First-principles data

| formula | symmetry | case | method | result |
|---|---|---|---|---|
| FeTaSe4 | - | 2D form, +2.4% uniaxial strain along the shortest lattice vector | DFT-PBE | mean density of states in a window of roughly ±0.2 eV centred on EF 0.292 states/eV per atom; E(ε) − E(0) 4.822 meV per atom; σ2D (uniaxial, tensile positive) 1.965 N/m |
| TiMo6 | Fmmm | - | LDA (VWN) | mean density of states in a window of roughly ±0.2 eV centred on EF 0.725 states/eV per atom |
| GaVS4 | Cmmm | at 10 GPa | RPBE | mean density of states in a window of roughly ±0.2 eV centred on EF 0.385 states/eV per atom |
| Fe4Co3Pt | Cmmm | uniaxially strained by +2% along [010], zero transverse strain | DFT-PBE | mean density of states in a window of roughly ±0.2 eV centred on EF 1.001 states/eV per atom; degree of spin polarisation around EF -69.75 %; largest local spin magnetic moment μ_spin 2.841 μ_B; stress along the uniaxial loading direction (positive for tension) 4.262 GPa |